Simulation summary

## dissociation step *Rh(C2H5)(CO)2 → *Rh(CO)2 + *C2H5 on the (111) facet of Rh
r2SCAN+rVV10//rev-vdW-DF2 results
remark: this method puts whole depositions too far uphill; the slab's lower magnetic state isn't used
reaction energy relative to isolated adsorbed species, without coadsorbate interactions: 0.14 eV